crystal; system; method; remark; result
organosilicate glass (SiCOH) with two methyl groups to three Si (modelled as Si27C18O45H54); reaction Si-O + H2 → Si-H + H-O of one molecule with one Si-O bond, at one 1.64 Å bond picked as typical, with the attacked Si bonded to 3 O and 1 C, and the leaving O to 2 Si at an angle of 138° to the bond, at the transition state; r2SCAN+rVV10; the glass is a bond-switching model; "Bader charge of the attacked Si 3.08 e; Bader charge of the leaving O -1.55 e; Bader charge of the molecule's attacking H -0.62 e; Bader charge of the transferred H 0.58 e"
hydrogenated amorphous silicon carbonitride (SiCN:H) with 39% H (modelled as Si36N22C28H54); reaction Si-CH3 + HCl → Si-Cl + CH4 of one molecule with one Si-CH3 bond, at one 1.87 Å bond picked as typical, with the attacked Si bonded to 4 C, and the leaving C to 3 H and 1 Si at angles of 111°, 111° and 112° to the bond, before the molecule comes; r2SCAN+rVV10; the glass is a bond-switching model; "Bader charge of the attacked Si 2.82 e; Bader charge of the leaving C -0.73 e"